First-principles data

4H-carborundum, As(Si)-V(C) pair, 4H polytype, charge +2, spin 1/2, on the hexagonal site of C and the hexagonal site of Si, about C3v symmetry, nucleus: Si with 4 C at 1.87 to 1.90 Å, 3.15 Å from the atom with the most spin, mean of 3 alike; r2SCAN on HSE06 geometries (remark: the isotropic part lacks core polarization); ²⁹Si a_iso -11.9 MHz; ²⁹Si anisotropic HFCC A_aniso (A∥ = A_iso + 2A_aniso) -2.00 MHz
fluorinated α-Al2O3(0001), with 15.3 F per nm², top Al atom (originally bonded to 3 O and 3 F) carrying 1 DME (DME = 1,2-dimethoxyethane), 1.37 nm² cell; r2SCAN+rVV10 (remark: a state may be metastable); atomic charge of Al from Bader analysis 2.63 e; Q_Bader(ligands, total) 0.08 e; Al atom outward displacement 1.61 Å; shortest Al–surface bond length 1.70 Å; remaining surface coordination of the Al atom, ligands excluded 3
tetragonal BaNi2As2 (No. 139), after r2SCAN structural relaxation; r2SCAN + Boltzmann transport with a constant mean free path (remark: not checked against measurements); three-axis average of the transverse orbital MR at a field-mean free path product of 100 T nm 1.1 %; three-axis average of the transverse orbital MR at a field-mean free path product of 1000 T nm 37 %; longitudinal orbital MR (three-axis average, field × mean free path = 100 T nm) 0.25 %; longitudinal orbital MR (three-axis average, field × mean free path = 1000 T nm) 9.2 %
amorphous InGaZnO4 of low density (4.75 g/cm³), 13 non-hydroxyl O atoms (those within 4 Å of the defect) at interstitial H (charge +1; as a hydroxyl; nearest metals Ga at 2.4 Å, Ga at 2.6 Å, Zn at 2.7 Å, Zn at 2.9 Å and In at 3.2 Å); r2SCAN (remark: not checked against measurements; a learned potential made the glass; without the cell's charged background, about 0.2 eV higher per unit of positive charge); average initial-state O 1s core-level binding energy shift relative to the same atoms in the defect-free structure 0.18 eV
amorphous In-Zn oxide (In:Zn = 1:2), metal with a share of the trapped electrons at interstitial H (charge -1; with two electrons trapped on metals); r2SCAN ΔSCF (remark: not checked against measurements; a learned potential made the glass; most sites may ionize in a larger cell; some sites include a lasting rearrangement of the glass; most sites are probably less stable than at charge +1); site-to-site variation (1σ) in the In 3d core-level shift across the 9 sites where the atom in question is In 0.27 eV
(10-11) twin boundary in WC-type WC; r2SCAN + Landauer transport (remark: this method missed its lab check on pure metals' clean boundaries); areal resistance 3.74 fΩ m²; mean electron reflection probability 50.4 %; ballistic Landauer conductance per unit area 0.1348 ×10¹⁵ S/m²
zinc-blende indium monoarsenide (No. 216), Si(In) center, charge state +1; HSE06 (partly with r2SCAN force constants) + T-matrix (remark: not checked against measurements; the defect's scattering is probably a little low; a weak resonance can come from the cell's size); frequency of resonant phonon scattering 2.6 THz
MoHI3···Al(CH3)2I product complex formed by gas-phase ligand exchange between MoI4 and AlH(CH3)2, 2S+1 = 3; ωB97X-D3(BJ); entropy with respect to the infinitely separated reactants (298 K, 1 bar) -162.3 J/(mol K); length of the extra iodine-aluminum bond connecting the two reaction partners 2.68 Å; I-Al MBO (additional reactant–reactant bond) 0.51; q_Hirshfeld (first reactant fragment) 0.07 e; summed atomic spin populations Σρ_spin of the reactant 1 fragment 1.98
substrate-free Hf0.5Zr0.5O2 film with a thickness of 8 cation layers, cut parallel to the (011) plane of the polar Pca21 crystal, polar axis c, Hf and Zr in alternate planes, with 1 × (O replaced by N on the positive face and O replaced by F on the negative face) per 37 Å² cell; r2SCAN+rVV10 (remark: not checked against measurements; the k-mesh can miss a band edge); electron affinity χ of the positively poled surface, referenced to the bulk conduction band minimum 1.80 eV; electron affinity from the bulk CBM at the negative polar surface 1.98 eV
α-quartz silicon(IV) oxide (No. 154), As(O) center, M_tot = 0 μ_B at q = +1, M_tot = 1 μ_B at q = 0; r2SCAN (remark: the spin is unsure; a lower state was found); mass-weighted lattice relaxation ΔQ between the +1 and 0 charge states 3.64 amu^½ Å; maximum ionic displacement between the +1 and 0 charge states 0.29 Å
Co-doped Σ5 (001) twist grain boundary in fcc Cu, on the Cu site under the strongest compression, 1 solute/0.64 nm²; r2SCAN (remark: this method missed its lab check); E_seg relative to a substitutional site in bulk Cu (negative if bound) 0.01 eV
Re single atom + 2 V_S2 (adjacent columns) in free-standing 1H-MoS2 monolayer, at the saddle point for penetration through the sheet; r2SCAN+rVV10; distance of the atom from the monolayer mid-plane 0.00 Å; Bader charge of Re -0.05 e; Hirshfeld-partitioned spin magnetization on Re 0.20 Bohr magnetons; M_tot 1 Bohr magnetons; minimum Re–Mo separation 2.27 Å; minimum Re–S separation 2.44 Å
bare tungsten(110), reaction Ta(NMe2)5 → Ta(NMe2)4* + NMe2* (Ta(NMe2)5 = pentakis(dimethylamido)tantalum) at a full inhibitor layer of butanethiol (bound by BuSH → C4H9* + S* + ½ H2; 2.7 per nm²), surface cell area 1.48 nm², p = 10 Pa; transition-state theory on r2SCAN+rVV10 (remark: not checked against measurements; a product has no bond to the surface, and might desorb; an unconfirmed saddle; the inhibitors move aside, over an unknown barrier; with estimated vibrations); log10 of the reverse rate constant in s⁻¹ at 250 °C 1.7
Al8Mo3 (No. 12), lattice parameter β = 101 deg; r2SCAN + defect scattering theory (remark: not checked against measurements; only the initial slope, as a whole at.% may add far less; may not be converged with the cell's size); residual resistivity per at.% of excess Mo (dilute limit, with Mo on Al's site as the compensating defect, at the 4i Al site whose nearest neighbor is Al at 2.68 Å) 18500 μΩ cm
an adlayer of Cp on Si-terminated IrSi(011) (axes b < a < c), 1.57 nm² cell; r2SCAN+rVV10//rev-vdW-DF2 (remark: not checked against measurements); integral formation energy per adsorbate at 0.6 nm⁻², CH4(g)/H2(g) references 5.38 eV; integral formation energy per adsorbate at 1.3 nm⁻², CH4(g)/H2(g) references 5.35 eV; integral formation energy per adsorbate at 1.9 nm⁻², CH4(g)/H2(g) references 5.35 eV; integral formation energy per adsorbate at 2.5 nm⁻², CH4(g)/H2(g) references 5.34 eV; integral formation energy per adsorbate at 3.2 nm⁻², CH4(g)/H2(g) references 5.61 eV; integral formation energy per adsorbate at 3.8 nm⁻², CH4(g)/H2(g) references 5.81 eV
BF3 on am-HfO2 with a surface OH concentration of 6.7×10¹⁴ cm⁻², 0.84 intact molecules per nm²; rev-vdW-DF2//r2SCAN+rVV10 (remark: not checked against measurements; one small patch, and a learned potential made the glass; a bond of the surface opens); electronic adsorption energy ΔE_ads, exothermic negative -1.72 eV
LaAu (No. 62), crystal structure from r²SCAN, cell edges b, c, a in order of increasing length; PBEsol; areal ballistic conductance for transport normal to the (111) plane 0.306 ×10¹⁵ S/m²
gaseous MoI4, name: molybdenum tetraiodide; binary-encounter-Bethe (BEB) theory on Hartree-Fock orbitals with an ωB97M-V threshold (remark: not checked against measurements; its ionization threshold is unsure; Hartree-Fock's electronic state may differ from DFT's); electron-impact ionisation rate coefficient for Maxwellian electrons at kT = 2 eV 1.3e-15 m³/s; electron-impact ionisation rate coefficient for Maxwellian electrons at kT = 3 eV 8.8e-15 m³/s; electron-impact ionisation rate coefficient for Maxwellian electrons at kT = 5 eV 4.9e-14 m³/s; electron-impact ionisation rate coefficient for Maxwellian electrons at kT = 10 eV 2.2e-13 m³/s
zinc-blende GaAs (F-43m), As on Ga's site, charge +1, spin 1/2, about Td symmetry, nucleus: Ga with 4 As at 2.45 to 2.46 Å, 6.13 Å from the atom with the most spin, mean of 12 alike; HSE06 (remark: the isotropic part lacks core polarization); ⁶⁹Ga A-tensor eigenvalue of least magnitude 19.4 MHz; gallium-69 hyperfine parameter along the principal axis of second-strongest coupling 19.4 MHz; largest-magnitude principal value of the ⁶⁹Ga hyperfine tensor 22.4 MHz
monoclinic (P21/c) ZrO2 with Gd on 6.25% of the cation sites and Ta on 6.25% of the cation sites, stress-free, one quasi-random Zr28Gd2Ta2O64 cell; r2SCAN (remark: not checked against measurements); mean optical dielectric constant 4.86
B19 MoRh (Pmma), axes b < a < c; PBEsol (remark: the lattice has imaginary phonons at 295 K in one or more functionals); lattice constant a 4.384 Å; unit-cell parameter b 2.722 Å; cell length c 4.777 Å
AlN in the flat-layer P6_3/mmc-type hexagonal structure (planarity imposed), 33.3% of cation sites occupied by Ga, fully relaxed, single Al32Ga16N48 SQS; LDA; a 3.278 Å; cell length c 4.285 Å
decomposition Si3H8* → SiH3SiH2SiH2* + H* over MnP-structured RhSi (011), Si termination, axes b < a < c; RPBE//rev-vdW-DF2 (remark: it probably has a faster way to split; no saddle, as the path falls straight to the products); top of the proposed energy profile, with the gas-phase reactant as the zero of energy 0.24 eV
tetragonal (P42/nmc) HfO2 with Mg on 3.12% of the cation sites and compensating vacancies on 1.56% of the O sites, clamped to the polar phase's (001) plane at 0% biaxial strain, in its own lowest orientation, one quasi-random Hf31MgO63 cell; r2SCAN (remark: the same calculation in r2SCAN+rVV10 missed its lab check; the tetragonal cell is distorted, and is tetragonal only on average); relative energy (polar Pca2_1 film = 0) 60.6 meV per formula unit
amorphous In-Ga-Zn oxide (In:Ga:Zn = 1:3:6), Zn atom (bonded to 3 O; to 4 O without the defect; 2.73 Å from the defect) at interstitial H (charge -1; as H on metal; nearest metals Zn at 1.6 Å, Zn at 1.7 Å, Zn at 2.7 Å, Zn at 3.0 Å and Zn at 3.0 Å); r2SCAN (remark: not checked against measurements; a learned potential made the glass; usually not the lowest form at this charge; without the cell's charged background, about 0.2 eV higher per unit of positive charge; with the core hole its sign may differ); Zn 1s BE shift (initial state only) vs. mean Zn BE of the defect-free film 0.83 eV; Zn 1s BE shift (initial state only, same atom, defective minus pristine) 0.13 eV
Y-substituted polar orthorhombic Hf0.5Zr0.5O2 with Y on 6.25% of cation sites, having compensating vacancies on 1.56% and uncompensated vacancies on 3.12% of its O sites, cell relaxed to zero stress, single Hf15Zr15Y2O61 SQS, lowest-energy polarization inversion path found with no imposed uniformity, 32 f.u.; r2SCAN+rVV10 (remark: not checked against measurements; the saddle is unconfirmed; its saddle is one of uniform reversal; a path that begins at a vacancy wasn't tried); barrier height for polarization switching 39.0 meV per formula unit
tBuNH2 adsorbed on Ru(0001), with a quarter layer of O in hcp hollows (2×2), 0.99 intact molecules per nm²; r2SCAN+rVV10; distortion energy of the surface on adsorption 0.08 eV; E_def(adsorbate) 0.09 eV; interaction energy of the strained adsorbate and surface in the distortion/interaction analysis -1.94 eV; non-local van der Waals contribution to the adsorption energy -0.51 eV
pristine CoSi2(111) terminated by a complete Si–Co–Si triple layer, O atom (bonded to C, and to Si of the surface; accepting an H bond from O) of intact adsorbed acetylacetone (enol), surface coverage 0.91 nm⁻²; r2SCAN+rVV10; length of the O–C bond 1.48 Å; O–Si(surf) bond length 1.70 Å; H···A contact length of the accepted hydrogen bond (D = O) 1.58 Å; z coordinate relative to the highest non-hydrogen atom of the slab without adsorbate 1.6 Å
non-crystalline In–Ga–Zn oxide with [In]:[Ga]:[Zn] = 4:2:3, O atom (bonded to 2 In and 2 Zn at 1.98 to 2.25 Å), melt-quench model no. 6, without defects; r2SCAN with semicore states (remark: such values missed their lab check; a learned potential made the glass); ¹⁷O QCC (C_Q) 2.48 MHz
[Sr(H2O)9]²⁺ + C2H4NO2⁻ = [Sr(C2H4NO2)(H2O)7]⁺ + 2 H2O (aqueous), ligand, in any protonation state: glycinate; ωB97M-V/SMD//B3LYP-D4 with 12 explicit outer waters (remark: this method missed its lab check; the method's mean absolute error on like measurements is 1.8 log units); log₁₀ K_bind (25 °C) -2.9; standard Gibbs free energy of reaction at 25 °C 16.8 kJ/mol
beta-trisilicon tetranitride, Cr(Si) center, charge 0, spin 1, about Cs symmetry, nucleus: Cr with 4 N at 1.79 to 1.84 Å, part of the defect and with the most spin; HSE06 (remark: not checked against measurements); nuclear quadrupole coupling e²qQ/h of ⁵³Cr 6.95 MHz; asymmetry parameter η 0.85
reaction 1/3 Ru(s) + Zn(C2H5)2(g) → 1/3 RuZn3(s) + 3/2 C(s) + 5/2 CH4(g); rev-vdW-DF2 (remark: this method missed its lab check, putting depositions too far uphill); electronic contribution to the reaction energy -2.44 eV; Gibbs free energy of reaction at 200 °C and 1 bar partial pressure of each gas -3.19 eV; Gibbs free energy of reaction at 300 °C and 1 bar partial pressure of each gas -3.33 eV; Gibbs free energy of reaction at 400 °C and 1 bar partial pressure of each gas -3.46 eV